compound; system; theory; remark; W-W bond length (min) [Å]; W-W bond length (max) [Å]; distance from surface W to the bonded F atom of the adsorbate [Å]
W(110), with half a layer of O in threefold hollows (2×1); "surface W atom (bonded to 10 W, and to F of the adsorbate; 1.2 Å below the adsorbate-free surface's top heavy atom) beside reacted MoF6 (split into F5Mo (on O and W) and F (on W)), coverage 0.88 per nm²"; r2SCAN+rVV10; other products may be lower; 2.58; 3.29; 2.12